Calculated properties

| formula | symmetry | theory | result |
|---|---|---|---|
| Cm6ZrO12 | R-3 | r²SCAN | mean Bader volume per curium atom 16.7 Å3; average Bader volume of Zr 10.4 Å3; average Bader volume of O 14.0 Å3 |
| GaZr2Te4 | P2/m | r2SCAN+rVV10 | E_form -0.8 eV atom⁻¹ |
| Cs2PdC2 | P-3m1 | r²SCAN | bulk modulus B0 32 GPa |
| Ti3Mn3GeSi2 | P-62m | r²SCAN | Mn–Ge nearest-neighbor distance 2.46 Å; Mn–Si nearest-neighbor distance 2.46 Å; Ti–Si nearest-neighbor distance 2.65 Å |
| Fe3Ni2N | P4132 | r²SCAN | density of states at the Fermi level 0.82 per eV per atom |
| V3Mn4Al | Pmmm | r²SCAN | ε2 at 3 eV excluding the intraband (Drude) term 20; ε2 at 5 eV excluding the intraband (Drude) term 9.6 |
| La2RuAg | P2/m | r²SCAN | bulk modulus B0 59 GPa |
| Sc4Sb3 | I-43d | r²SCAN | number of electrons in occupied 3d states per Sc atom 1.9; centroid of the occupied Sc 3d PDOS (EF = 0) -2.13 eV; number of electrons in occupied 5s states per Sb atom 1.6; centroid of the occupied Sb 5s PDOS (EF = 0) -10.06 eV; number of electrons in occupied 5p states per Sb atom 4.0; centroid of the occupied Sb 5p PDOS (EF = 0) -3.29 eV |